| formula | symmetry | case | functional | remark | result |
|---|---|---|---|---|---|
| Co | P6_3/mmc, No. 194 | cleavage along a (0001) plane decorated with H interstitials, H coverage 4.78 atoms nm⁻² or 1 per 4 primitive 1×1 cells, no net cell charge, cleavage through a 1.98 Å interlayer gap | GGA-PBEsol | - | maximum atomic moment m_max at a rigid cleavage opening of 2.2 Å 1.80 μ_B; maximum local magnetic moment at large rigid separation 1.80 μ_B |
| F_i in a-In-Ga-Zn-O (In:Ga:Zn = 2:1:2) | - | average over sites, Fermi energy at the conduction band bottom, with respect to ½F2 | HISS | a learned potential made the glass; not checked against measurements | charged-state formation energy (q = -1) -3.50 eV |
| CH3NC(CH3)NC* dissociation into CH3CNCH3* and CN* on the Al/Rh-terminated RhAl(110) surface | - | - | rev-vdW-DF2 | this method missed its lab check | energy barrier for the surface reaction from the adsorbed initial state 0.78 eV |
| a-Al2O3 with a surface OH coverage of 7.2 per nm² | - | reaction AlMe3 → AlMe2* + Me* (AlMe3 = trimethylaluminium), 10 Pa gas pressure, 1.11 nm² cell | transition-state theory on optB88-vdW//r2SCAN+rVV10 | r2SCAN+rVV10 missed its lab check on sticking probabilities; includes a surface proton's move; one patch of a glass that a learned potential made; other bonds change too; the product can fall back, so it assumes a further step that takes 1 s; the slab has a lower form; with estimated vibrations | log10 of the site-normalised net rate (s⁻¹) at 150 °C, parallel reactions not considered 1.0; log10 of the site-normalised net rate (s⁻¹) at 250 °C, parallel reactions not considered 0.5; log10 of the site-normalised net rate (s⁻¹) at 350 °C, parallel reactions not considered -0.8; log10 of the site-normalised net rate (s⁻¹) at 450 °C, parallel reactions not considered -2.8 |
| diamond cubic Si | Fd-3m | Te on Si's site, charge +1, spin 1/2, about Td symmetry, nucleus: Si with 4 Si at 2.36 Å, 5.91 Å from the atom with the most spin, mean of 12 alike | DD-PBE0 on HSE06 geometries | probably depends on the cell's size; sensitive to the k-mesh | Voronoi spin population of the atom 0.003 electrons |
| clean Cu(111) surface | - | tricarbonyl(trimethylenemethane)ruthenium adsorbed on a full inhibitor layer of diethyl sulfide (bound by Et2S → C4H9S* + ½ H2; 2.7 per nm²), less one molecule per cell,, surface cell area 1.48 nm² | r2SCAN+rVV10 | the inhibitors move aside, over an unknown barrier | d_min(C_molecule–Cu_surface) 2.06 Å; z-position of the precursor Ru relative to the top heavy atom of the undisturbed layer -1.2 Å; Bader net charge of the adsorbate -0.81 e |
| dissociative electron attachment to gas-phase SiF2BrI yielding F⁻ and SiFBrI | - | - | CCSD(T)//ωB97X-D3(BJ) | not checked against measurements | minimum energy thermochemically required for the reaction at 0 K 3.25 eV |
| gas-phase protolysis Cu(acac)2 + CH3OH → Cu(CH3O)(acac) + Hacac | - | Hacac: acetylacetone (enol), acac: acetylacetonate | ωB97X-D3(BJ) | - | ΔS_rxn at 298 K and 1 bar 44.6 J/(mol K); ZPE contribution to the enthalpy of reaction -0.4 kJ mol⁻¹ |
| amorphous SiO2 surface at a coverage of 4.1 OH per nm² | - | O atom (in a molecule with no bond to the surface; bonded to H and C; accepting an H bond from O, donating an H bond to O) of intact adsorbed iPrOH, surface coverage 0.69 nm⁻² | HSE06 ΔSCF on r2SCAN+rVV10 geometries | its lab check passed, but had no case like this; one small patch, and a learned potential made the glass; the surface is metastable, as it has a lower form | O 1s core-level binding energy (CLBE, from the surface's pre-adsorption vacuum level, aligned to one measured peak) 538.29 eV; O 1s BE shift from the substrate signal 0.12 eV |
| surface reaction CH4_ads → CH3_ads + H_ads on single-crystal Mo(321) | - | - | optB88-vdW//rev-vdW-DF2 | the same calculation in rev-vdW-DF2 missed its lab check | energy barrier for the surface reaction from the adsorbed initial state 0.62 eV; ETS − E(gas-phase reactant) 0.37 eV |
| Si27C18O45H54 model of organosilicate glass (SiCOH) with a methyl-to-silicon ratio of 2:3 | - | one triplet O2 molecule, most stable location in one simulation box, center-to-nearest-atom distance in undisturbed glass: 2.82 Å, shortest contact: O···H 2.61 Å | r2SCAN on r2SCAN+rVV10 geometries | not checked against measurements; the glass is a bond-switching model; the search can miss sites where the gas takes an electron or reacts | solution energy (relative to the free gas, negative if bound) -0.09 eV |
| reaction cyclo[CCHCHCHCHCH]* → cyclo[CCCHCHCHCH]* + H* on Mo/N-terminated β-Mo2N(001) | - | - | rev-vdW-DF2 | - | TS C···H distance (bond cleavage) 1.72 Å; abs(ν_imag) at the TS, rigid slab 652 cm⁻¹; net Bader charge of the adsorbate at the transition state -1.14 e; ZPE difference between transition state and initial state -0.12 eV |